Compound  Symmetry  Theory  Remark  Result
LaPd2Ga  R-3m  r²SCAN  -  ΔE_f -0.87 eV/atom
ordered Ga0.5Al0.5As  No. 11  HSE06  -  computed VBM–CBM gap 0.85 eV
SnN  No. 189  HSE06  -  volume 14.1 A^3/atom
W3TiN4  No. 6  r²SCAN  doubtful  ρ(300 K) 108.7 μΩ·cm